Calculations on Ba8CuSi16 (Pm, #6) with r2SCAN meta-GGA yield a shortest Cu–Si bond length of 2.22 Å, a Si–Si nearest-neighbor distance of 2.36 Å, a shortest Ba–Cu bond length of 3.09 Å and a shortest Ba–Si bond length of 3.32 Å.

Calculations on Y4Ni13C4 (Cmmm) with r2SCAN meta-GGA yield a C–C nearest-neighbor distance of 1.36 Å, a shortest Ni–C bond length of 1.86 Å, a Ni–Ni nearest-neighbor distance of 2.39 Å and a shortest Y–Ni bond length of 2.63 Å.

Calculations on Li4PdPuO6 (C2, #5) with r2SCAN meta-GGA yield a shortest Li–O bond length of 1.99 Å, a shortest Pd–O bond length of 2.04 Å and a shortest Pu–O bond length of 2.17 Å.

With r²SCAN+rVV10, we obtain for C4H2OS4 (P21/c) a shortest C–H bond length of 1.09 Å, a shortest C–O bond length of 1.21 Å, a C–C nearest-neighbor distance of 1.35 Å and a shortest C–S bond length of 1.73 Å.

With r²SCAN+rVV10, we obtain for Cs3LaCe2Te6 (C2/m, #12) a shortest Ce–Te bond length of 3.22 Å, a shortest La–Te bond length of 3.24 Å and a shortest Cs–Te bond length of 3.80 Å.

Calculations on Y3RuGe2 (Pnma) with r2SCAN meta-GGA yield a shortest Ru–Ge bond length of 2.55 Å and a shortest Y–Ru bond length of 2.81 Å.

Calculations on Sr2Pd2GaAl (Ibam, #72) with r2SCAN meta-GGA yield a shortest Pd–Al bond length of 2.54 Å, a shortest Pd–Ga bond length of 2.59 Å and a shortest Sr–Ga bond length of 3.31 Å.

With r2SCAN meta-GGA, we obtain for RbPtNp2S4 (Cmcm, #63) a shortest Pt–S bond length of 2.37 Å, a shortest Np–S bond length of 2.72 Å and a shortest Rb–S bond length of 3.22 Å.

Calculations on CaCuO2 (P21/m) with r2SCAN meta-GGA yield a shortest Cu–O bond length of 1.85 Å and a shortest Ca–O bond length of 2.25 Å.

With r2SCAN meta-GGA, we obtain for NiCu3 (P4/mmm, #123) a shortest Ni–Cu bond length of 2.48 Å and a Cu–Cu nearest-neighbor distance of 2.51 Å.

With r2SCAN meta-GGA, we obtain for YScFe2Ge2C (Cm, #8) a shortest Fe–C bond length of 1.86 Å, a shortest Fe–Ge bond length of 2.40 Å, a shortest Sc–C bond length of 2.41 Å and a shortest Y–C bond length of 2.54 Å.

Calculations on CaRh6Si3As (P-6m2, #187) with r2SCAN meta-GGA yield a shortest Rh–Si bond length of 2.41 Å, a shortest Rh–As bond length of 2.45 Å and a shortest Ca–Rh bond length of 3.04 Å.

With r²SCAN+U+rVV10, we obtain for Cs2MnICl6 (I4/mmm, #139) a shortest Mn–Cl bond length of 2.29 Å, a shortest I–Cl bond length of 2.53 Å and a shortest Cs–Cl bond length of 3.87 Å.

Calculations on SrTaGe3 (P63/mmc) with r2SCAN meta-GGA yield a Ge–Ge nearest-neighbor distance of 2.57 Å, a shortest Ta–Ge bond length of 2.66 Å and a shortest Sr–Ge bond length of 3.21 Å.

Calculations on Sr(BF4)2 (P-3m1) with r²SCAN+rVV10 yield a shortest B–F bond length of 1.37 Å and a shortest Sr–F bond length of 2.42 Å.

With r²SCAN+rVV10, we obtain for TlIn2UCl8 (P2/m, #10) a shortest U–Cl bond length of 2.51 Å, a shortest In–Cl bond length of 2.80 Å and a shortest Tl–Cl bond length of 3.19 Å.

With r²SCAN+rVV10, we obtain for Na3Cd2NpSe6 (C2/m, #12) a shortest Np–Se bond length of 2.77 Å, a shortest Cd–Se bond length of 2.84 Å and a shortest Na–Se bond length of 2.95 Å.

Calculations on YFeNi2 (P63/mmc, #194) with r2SCAN meta-GGA yield a shortest Fe–Ni bond length of 2.38 Å and a shortest Y–Ni bond length of 2.81 Å.

With r²SCAN+rVV10, we obtain for Ba2SrBi2 (P4/mbm, #127) a shortest Sr–Bi bond length of 3.48 Å and a Ba–Ba nearest-neighbor distance of 3.51 Å.

Calculations on YbAl2Se4 (Cccm) with r2SCAN meta-GGA yield a shortest Al–Se bond length of 2.39 Å and a shortest Yb–Se bond length of 3.13 Å.

With r2SCAN meta-GGA, we obtain for Ce4TiO4Te4 (C2/m, #12) a shortest Ti–O bond length of 1.94 Å, a shortest Ce–O bond length of 2.33 Å, a shortest Ti–Te bond length of 2.89 Å and a shortest Ce–Te bond length of 3.24 Å.

Calculations on KTlF2 (P21/m, #11) with r2SCAN meta-GGA yield a shortest Tl–F bond length of 2.44 Å and a shortest K–F bond length of 2.66 Å.

With r2SCAN meta-GGA, we obtain for La2PdSi (Amm2, #38) a shortest Pd–Si bond length of 2.70 Å, a shortest La–Si bond length of 3.14 Å and a shortest La–Pd bond length of 3.15 Å.

Calculations on SrPtPoO6 (P312, #149) with r2SCAN meta-GGA yield a shortest Pt–O bond length of 2.00 Å, a shortest Po–O bond length of 2.09 Å and a shortest Sr–O bond length of 2.52 Å.